Calculated properties

DFT (r2SCAN) gives N at the Σ5 (001) twist grain boundary in bcc Mo (1.01 solute atoms per nm²) (remark: this method missed its lab check) a segregation energy from its most stable site in bulk Mo (negative if bound) (most stable site) of -2.70 eV.